Simulation summary

WC gives Ca2SnGeTe4 in P2/m a computed largest eigenvalue gap in the neighborhood of the Fermi level of 1.062 eV and a computed HOMO-LUMO gap of 1.062 eV.
DFT-PBEsol predicts that Li substituting for Mg (Li<sub>Mg</sub>) in Gd<sub>3</sub>MgO in R-3m, No. 166 (sublattice concentration 1/6) has a D(E) averaged from about 0.4 eV below to about 0.4 eV above E<sub>F</sub> of 1.256 states/eV per atom, a total magnetization of the cell of 0.081 Bohr magnetons and a largest local magnetic moment (spin contribution) of 6.988 Bohr magnetons.
DFT (r2SCAN) gives cadmium hexafluorozirconate(001) in Fm-3m, No. 225 (16.9 Å thin film) an ionization potential of 10.19 eV.
DFT (r2SCAN) gives Cu substituting for Ti (Cu<sub>Ti</sub>) in L12 titanium trialuminide in Pm-3m, No. 221 (sublattice concentration 1/8) a D(E) averaged from about 0.4 eV below to about 0.4 eV above E<sub>F</sub> of 0.454 states/eV per atom.
HSE06+D3(BJ) gives a neutral Se-on-S antisite defect (Se<sub>S</sub>) (site 2 of 4) in Pt<sub>5</sub>S<sub>4</sub>Se<sub>5</sub>Te in P3m1, No. 156 (45 atoms/cell) a D(E) averaged from about 0.4 eV below to about 0.4 eV above E<sub>F</sub> of 0.149 states/eV per atom.
r²SCAN+rVV10 predicts that CdGe<sub>2</sub>Re<sub>3</sub> in P6/mmm, No. 191 has a D(E) averaged from about 0.4 eV below to about 0.4 eV above E<sub>F</sub> of 0.575 states/eV per atom.
hybrid DFT (HSE06) predicts that the (100) surface of SnGe2 in C2/m (9.0 Å film, hydrogen-capped) has a computed band gap E<sub>g</sub> of 1.29 eV.
DFT-PBEsol predicts that La5P4S in I4/mmm has a lowest zone-centre optic mode frequency (negative when imaginary) of 49.29 cm-1.
PET-OMat-S (machine-learned potential) gives a neutral Si-on-Ni antisite defect (Si<sub>Ni</sub>) in CoCuNiSi in F-43m, No. 216 (32 atoms per supercell, pure elements as reference) an E<sub>form</sub> of 1.64 eV.
MS1 predicts that BaSrMgAs2 in Cmc21 has an electron effective mass m* of 0.36 m_e.
MACE-MPA-0 (machine-learned potential) predicts that B<sub>3</sub>TaTi in Cmcm, No. 63 has a lowest zone-centre optic mode frequency (negative when imaginary) of 139.9 cm-1.
r²SCAN+rVV10 gives KLaMnO<sub>5</sub>Y in Imm2, No. 44 (remark: doubtful: the cell and its end members may not have kept one structure) an E<sub>mix</sub> (ref. KY<sub>2</sub>MnO<sub>5</sub> and KLa<sub>2</sub>MnO<sub>5</sub>, both Immm) of 13.29 meV atom⁻¹.